Simulation summary

monoclinic ordered TiSi0.5Ge0.5 (#10), +1.5% biaxial strain in the (001) plane by DFT (PBEsol) => unit-cell parameter a 2.866 Å, unit-cell parameter b 3.828 Å, lattice parameter c 5.595 Å, theoretical density 5.399 g/cm3, mean nearest-neighbour distance 2.620 Å, shortest Si nearest-neighbour distance 2.601 Å
tetragonal O6SnSr2Ti (#123) by WC => calculated smallest valence-to-conduction band gap at the same k-point 3.033 eV
BiGaGeTe4, 2D slab by rev-vdW-DF2 => DOS near EF (about ±0.2 eV) 0.360 states/eV per atom
monoclinic germanium dioxide (GeO2) (#15), +1% biaxial strain in the (001) plane by HSE06@PBE => calculated bandgap energy 5.45 eV; vs experiment: unstrained GeO2 (rutile, P42/mnm): band gap = 4.68 eV